Calculations on LaScS2 [R-3m] (on the lattice of LaYS2) with r²SCAN yield a ρ(300 K) of 38.9 μΩ cm.